{"compound": "clean (010) face of orthorhombic NiSi (Pnma, shortest axis b)", "system": "surface Si atom (bonded to 4 Ni and Si, and to O of the adsorbate; 0.1 Å below the adsorbate-free surface's top heavy atom; one of 2 alike) beside intact adsorbed acetylacetone (enol), adsorption density 0.89 nm⁻²", "method": "r2SCAN+rVV10", "remark": "the thin slab distorts; the surface is metastable, as it has a lower form", "shortest Si–Ni bond length [angstrom]": 2.26, "maximum Si–Ni bond length [angstrom]": 2.37, "bond length d(Si-Si) [angstrom]": 2.41, "d(Si–O_ads) [angstrom]": 1.83}